{"formula": "ZnMg₃₀CuO₃₂", "sg": "P4/mmm, No. 123", "xc": "r2SCAN+U", "quadrupole coupling size (Zn) [MHz]": 12.6, "highest NQR line (Zn) [MHz]": 3.79}
{"formula": "CePO₄Cl", "sg": "C2/m, No. 12", "xc": "r2SCAN", "quadrupole coupling size (Cl) [MHz]": 10.3, "highest NQR line (Cl) [MHz]": 5.65}